Simulation summary

* BeCN2 (Pbcm): r2SCAN density 2.19 g/cm³, energy above competing phases 5 meV/atom, cohesive energy 5.84 eV/atom